Task: estimate the PET-MAD-S 1.6 (machine-learned potential) result for a neutral Ge-on-Si antisite in GeSiCSn [R3m] (under -2% of biaxial strain in the (0001) plane (on the ordered crystal's own axes), 28-atom cell, from the pure elements).
Answer: energy of formation 0.44 eV

Q: What does GGA-PBEsol give for the (001) surface of MnP-type NiSi (11.0 Å slab)?
A: The surface energy γ is 2.13 J/m^2.

Task: estimate the GGA-PBEsol result for a neutral Ga vacancy defect (Vac_Ga) (next to 4 N) in Ga2Al2N3As [#156] (supercell size: 32 atoms, reference: pure elements) (remark: doubtful: it includes the strain energy of another functional's geometry).
Answer: energy of formation 1.12 eV

Q: What does HSE06@PBE give for Mg3ZnSn2Ge2N8 [#1]?
A: The calculated energy gap is 2.53 eV.

Task: estimate the optB86b-vdW result for Sn9Pb3O16 [#21].
Answer: electron effective mass m* 0.27 m₀

Q: What does GGA-PBEsol give for MgSb2 [#11]?
A: The enthalpy of formation is -0.10 eV per atom.

Q: What does GLLB-SC give for the (11-20) surface of Zn2SSe [P3m1] (7.9 Å film)?
A: The calculated minimum direct band gap is 3.996 eV.

Q: What does SevenNet-0 (machine-learned potential) give for the (11-20) surface of L11 NiCu [#166] (6.3 Å slab)?
A: The surface energy γ is 1.73 J/m^2.

Task: estimate the GGA-PBE result for the (001) surface of rock-salt NaCl [Fm-3m] (5.6 Å film).
Answer: EA 1.72 eV
Experimentally, NaCl (Fm-3m) has an electron affinity of 0.5 eV (single crystal, from Ag vacuum threshold minus Ag contact barrier, internal photoemission threshold).

Task: estimate the PBE+D3 result for a sheet of Sn2S3Se [Pm] (1 layer) (remark: doubtful).
Answer: VBM depth below vacuum 6.42 eV

Q: What does rev-vdW-DF2 give for a Li substitutional on Mg (Li_Mg) in MgZnCl4 [#115] (1 of 4 replaced)?
A: The calculated maximum gap around the Fermi energy is 3.953 eV and the calculated HOMO-LUMO energy gap ΔEHL is 0.000 eV.

Q: What does BKS (force field) give for the (100) surface of α-cristobalite SiO2 [P41212] (5.1 Å film)?
A: The surface energy γ is 1.91 J/m^2.
Experimentally, SiO2 (phase not stated) has a mean surface energy of 0.287 J/m².

Task: estimate the GGA-PBEsol result for the (010) surface of NbW2Mo2 [#69] (6.7 Å slab).
Answer: DOS within ~0.2 eV of EF 0.912 states/eV per atom

Task: estimate the GGA-PBEsol result for Ga substituting for Ge in GeSi2N4 [P21/m] (1 in 4).
Answer: a 7.751 Å, b 2.966 Å, lattice constant c 7.824 Å, avg. dopant–NN distance (4 neighbors) 1.877 Å and per-atom volume change ΔV/V0 0.848 %

Task: estimate the r²SCAN result for a sheet of HfTiS4 [P2/m] (1 layer) (remark: doubtful).
Answer: electron effective mass m* 0.45 m₀

Q: What does PBE+D4 give for Al2PAs [#115]?
A: The electron effective mass m* is 0.29 m₀.